Calculated properties

Q: What does r2SCAN+SOC give for monoclinic Cd3STe4Zn2 [Cm] (biaxially strained by -3.6% in the (010) plane, cell otherwise fixed)?
A: The calculated energy band gap is 1.27 eV.

Q: What does MACE-MPA-0 (machine-learned potential) give for CsKLi2Cl4 [Cmmm]?
A: The highest phonon frequency at q = 0 for the cell used in the calculation is 199.9 cm-1.

Task: estimate the DFT (PBEsol) result for trigonal Al3AsPSb [P3m1] (+0.8% equibiaxial strain in (11-20)).
Answer: volume per atom 24.3 Å³ per atom

Task: estimate the r2SCAN+D3(BJ) result for monoclinic PdS4Se2Ta2 [C2/m].
Answer: volume per atom 20.2 Å³ per atom

Q: What does HSEsol give for NaHTe [C2]?
A: The calculated lowest direct bandgap is 3.263 eV.

Q: What does rVV10 give for monoclinic C2HgN2Se2 [P21/c]?
A: The heat of formation is 0.34 eV/atom.

Q: What does r2SCAN+D3(BJ) give for monoclinic gallium telluride [C2/m] (+4.5% strain applied along the [010] axis)?
A: The maximum distance from Te to its first-shell neighbors is 2.713 Å and the average strain perpendicular to the loading direction is -1.409 %.

Q: What does hybrid DFT (HSE06) give for β-tin [I41/amd] (biaxially strained by +2% in the (110) plane, cell otherwise fixed)?
A: The lowest optical phonon frequency at Γ (imaginary shown as negative) is 46.26 cm-1.